{"compound": "the third intermediate in the aqueous cleavage of the Al-P bond of Al(OH)2(H2O)-PH2 (a cluster model of AlP) by H3PO4", "system": "3 further explicit waters, etchant at 1 mol/L, a path on which the metal first binds the new group; at this point: with the bond whole and a new group other than water on the metal", "method": "B3LYP-D4/C-PCM", "internuclear distance of the scissile Al–P bond to the leaving group [angstrom]": 2.738}